DFT results

monoclinic Al4In2PSb5 [Cm] ((001)-plane biaxial strain: -3.6%, cell clamped out of plane) was studied in PBEsol+D3, where its calculated min. direct gap equals 0.577 eV.